[Fe(C2H3O2)(H2O)5]²⁺(aq), octahedral, sextet, ligand bound by 1 carboxyl O; ligand, in any protonation state: acetate
functional: ωB97M-V/SMD//B3LYP-D4 with no outer waters
Wiberg bond index (WBI) for Fe–O(carboxyl): 0.47
lowest Fe–OH2 Wiberg bond index: 0.21
maximum iron–water bond order (Wiberg): 0.28